First-principles data

| Compound | Case | Functional | Bader charge of the reacting Ti atom at the transition state [e] | Bader charge of the reacting Mo atom at the transition state [e] | Bader charge of the reacting C atom at the transition state [e] |
|---|---|---|---|---|---|
| bare TiN(100) slab | reaction Mo(CO)6 → Mo(CO)5* + CO* at a full inhibitor layer of ethanethiol (bound by EtSH → C2H5S* + ½ H2; 5.0 per nm²), in-plane cell area 1.78 nm² | r²SCAN+rVV10 | 1.89 | 1.37 | 0.83 |